According to r2SCAN, an O atom (bonded to 1 In, 1 Ga and 1 Zn at 1.80 to 2.19 Å) in reduced-density amorphous InGaZnO4 (ρ = 5.24 g cm⁻³) (defect-free, quenched sample 5) (remark: such values missed their lab check; a learned potential made the glass) has a ¹⁷O quadrupole coupling constant (C_Q) of -3.40 MHz and an asymmetry ηQ of the quadrupole coupling tensor of 0.75. At the LAK on r2SCAN geometries level, an O atom (bonded to 1 In and 3 Zn; 3.89 Å from the defect) at an O vacancy (charge +2; the missing O was bonded to 1 In, 1 Ga and 2 Zn; nearest metals In at 2.2 Å, Zn at 2.6 Å, Zn at 2.8 Å, Ga at 2.9 Å and Zn at 3.0 Å) in amorphous In-Ga-Zn oxide (In:Ga:Zn = 5:1:6) (remark: such values missed their lab check; a learned potential made the glass; the structure isn't a minimum in HSE06) shows a ¹⁷O quadrupole coupling constant (C_Q) of -5.14 MHz. At the LAK on r2SCAN geometries level, an O atom (bonded to 3 In; 3.86 Å from the defect) at interstitial H (charge -1; as a hydroxyl; nearest metals In at 2.7 Å, In at 2.7 Å, In at 2.7 Å, Ga at 2.8 Å and In at 3.2 Å) in amorphous In-Ga oxide (In:Ga = 3:1) (remark: such values missed their lab check; a learned potential made the glass; metals trap two of the electrons, and in HSE06 such forms are almost never as stable as charge +1; includes a lasting rearrangement of the glass) shows a ¹⁷O quadrupole coupling constant (C_Q) of 3.38 MHz. According to HSE06 on r2SCAN geometries, an O atom (bonded to 2 Ga and 1 Zn; 3.02 Å from the defect) at an O vacancy holding two H (charge 0; as two H on metals; the missing O was bonded to 2 Ga and 1 Zn; nearest metals Ga at 1.9 Å, Ga at 2.0 Å, Zn at 2.2 Å, Ga at 3.1 Å and Ga at 3.2 Å) in amorphous mixed oxide of indium, gallium and zinc in the atomic proportions 1:3:2 (remark: such values missed their lab check; a learned potential made the glass) has a ¹⁷O quadrupole coupling constant (C_Q) of 4.43 MHz. At the r2SCAN level, an O atom (bonded to 2 In, 1 Ga and 1 Zn; 2.85 Å from the defect) at interstitial H (charge -1; as a hydroxyl; nearest metals Zn at 2.4 Å, In at 2.6 Å, In at 2.6 Å, In at 3.0 Å and In at 3.0 Å) in amorphous mixed oxide of indium, gallium and zinc in the atomic proportions 4:2:3 (remark: such values missed their lab check; a learned potential made the glass; it may ionize in a larger cell; metals trap two of the electrons, and in HSE06 such forms are almost never as stable as charge +1; includes a lasting rearrangement of the glass; the sign means little, as η is near 1) shows a ¹⁷O quadrupole coupling constant (C_Q) of -3.32 MHz and an asymmetry ηQ of the quadrupole coupling tensor of 0.94. At the r2SCAN level, an O atom (bonded to 1 In, 1 Ga and 1 Zn; 3.65 Å from the defect) at interstitial H (charge -1; as H on metal; nearest metals In at 1.8 Å, In at 2.0 Å, In at 2.9 Å, Zn at 3.0 Å and Zn at 3.0 Å) in amorphous mixed oxide of indium, gallium and zinc in the atomic proportions 1:1:2 (remark: such values missed their lab check; a learned potential made the glass; usually not the lowest form at this charge; includes a lasting rearrangement of the glass) shows a ¹⁷O quadrupole coupling constant (C_Q) of 4.40 MHz and an asymmetry ηQ of the quadrupole coupling tensor of 0.58. According to HSE06 on r2SCAN geometries, an O atom (bonded to 1 In and 3 Zn at 1.90 to 2.20 Å) in amorphous In-Ga-Zn oxide (In:Ga:Zn = 2:1:3) (defect-free, quenched sample 2) (remark: such values missed their lab check; a learned potential made the glass) has a ¹⁷O quadrupole coupling constant (C_Q) of -2.73 MHz. According to r2SCAN, an O atom (bonded to 2 In, 1 Ga and 1 Zn at 2.01 to 2.15 Å) in amorphous In-Ga-Zn oxide (In:Ga:Zn = 3:2:1) (defect-free, quenched sample 1) (remark: such values missed their lab check; a learned potential made the glass) has a ¹⁷O quadrupole coupling constant (C_Q) of 1.84 MHz and an asymmetry ηQ of the quadrupole coupling tensor of 0.24. According to LAK on r2SCAN geometries, an O atom (bonded to 2 In and 2 Ga; 3.76 Å from the defect) at interstitial H (charge -1; as H on metal; nearest metals Ga at 1.6 Å, Ga at 2.5 Å, Ga at 2.5 Å, In at 2.9 Å and Ga at 3.2 Å) in amorphous In-Ga oxide (In:Ga = 1:1) (remark: such values missed their lab check; a learned potential made the glass; usually not the lowest form at this charge) has a ¹⁷O quadrupole coupling constant (C_Q) of -1.85 MHz. At the r2SCAN with semicore states level, an O atom (bonded to 2 In and 2 Ga at 2.02 to 2.33 Å) in amorphous In-Ga-O with In:Ga = 1:2 (defect-free, quenched sample 1) (remark: such values missed their lab check; a learned potential made the glass; the sign means little, as η is near 1) shows a ¹⁷O quadrupole coupling constant (C_Q) of 2.52 MHz. According to LAK on r2SCAN geometries, an O atom (bonded to 3 In; 2.67 Å from the defect) at interstitial H (charge -1; as H on metal; nearest metals In at 1.8 Å, In at 2.0 Å, Ga at 3.2 Å, In at 3.3 Å and Zn at 3.5 Å) in amorphous mixed oxide of indium, gallium and zinc in the atomic proportions 10:1:1 (remark: such values missed their lab check; a learned potential made the glass; usually not the lowest form at this charge) has a ¹⁷O quadrupole coupling constant (C_Q) of 4.12 MHz. According to LAK on r2SCAN geometries, an O atom (bonded to 3 In and 1 Zn at 1.97 to 2.48 Å) in amorphous In-Ga-Zn oxide (In:Ga:Zn = 2:1:1) (defect-free, quenched sample 4) (remark: such values missed their lab check; a learned potential made the glass) has a ¹⁷O quadrupole coupling constant (C_Q) of -2.42 MHz.